Simulation summary

compound  space group  system  functional  result
Ta8CN7  Pm  +1.5% uniaxial strain along [100]  PET-MAD-S 1.6 (machine-learned potential)  elastic strain energy 2.443 meV per atom; uniaxial normal stress (compression negative) 4.023 GPa
Sc$_{2}$In$_{3}$AlN$_{6}$  Fmmm  applied [010]–[001] shear of +2.25%  SevenNet-l3i5 (machine-learned potential)  elastic strain energy 1.872 meV per atom; shear stress τ 2.238 GPa
AgInSTe  I2$_{1}$2$_{1}$2$_{1}$  -0.75% [010] uniaxial strain  DFT-PBEsol  elastic strain energy 0.125 meV per atom; uniaxial normal stress (compression negative) -0.182 GPa
YAlO$_{3}$  R$\bar{3}$c  (0001)-plane biaxial strain: -0.5%  MACE-MPA-0 (machine-learned potential)  elastic strain energy 0.772 meV per atom; mean biaxial stress (tension positive) -2.386 GPa